Computed values

clean RuAl(110), Nb atom (in Cl3Nb; bonded to 3 Cl, and to 2 Ru and 2 Al of the surface) of reacted NbCl5 (split into Cl3Nb (on Al and Ru) and 2 × Cl (on Al and Ru)), coverage 1.00 per nm² by PBEsol ΔSCF on r2SCAN+rVV10 geometries (remark: its lab check passed, but had no case like this; its calibration, in a metal, may not carry over; other products may be lower; less sure for a transition metal in a compound) → core-level Nb 3d5/2 binding energy (from the Fermi level, calibrated to one measured line) 204.30 eV
pristine niobium (110) substrate, surface Nb atom (bonded to 14 Nb; 2.2 Å below the surface's top heavy atom; one of 16 alike) by PBEsol ΔSCF on r2SCAN+rVV10 geometries (remark: its lab check passed, but had no case like this) → core-level Nb 3d5/2 binding energy (from the Fermi level, calibrated to one measured line) 202.35 eV, core-level Nb 3d5/2 binding-energy shift (relative to the substrate's own line) 0.08 eV
pristine rhodium (111) substrate, Nb atom (in Cl4Nb; bonded to 4 Cl, and to 3 Rh of the surface) of reacted NbCl5 (split into Cl4Nb (on Rh) and Cl (on Rh)), coverage 1.01 per nm² by r2SCAN ΔSCF on r2SCAN+rVV10 geometries (remark: its lab check passed, but had no case like this; its calibration, in a metal, may not carry over; other products may be lower; less sure for a transition metal in a compound) → core-level Nb 3d5/2 binding energy (from the Fermi level, calibrated to one measured line) 204.71 eV
α-cristobalite SiO2(101) with 4.9 Q³ silanols/nm², Nb atom (bonded to 5 F, and to O of the surface) of intact adsorbed NbF5, coverage 0.61 per nm² by r2SCAN ΔSCF on r2SCAN+rVV10 geometries (remark: its lab check passed, but had no case like this; its calibration, in a metal, may not carry over; less sure, as electrons probably drifted into a level that the hole pulls down; less sure for a transition metal in a compound) → core-level Nb 3d5/2 binding energy (from the vacuum level of the adsorbate-free surface, calibrated to one measured line) 215.89 eV
gaseous pentakis(dimethylamido)niobium (Nb(NMe2)5), Nb atom (bonded to 5 N), isolated molecule by RPBE ΔSCF on r2SCAN+rVV10 geometries (remark: its lab check passed, but lacked some of these elements; its calibration, in a metal, may not carry over; less sure for a transition metal in a compound) → core-level Nb 3d5/2 binding energy (from the vacuum level, calibrated to one measured line) 209.82 eV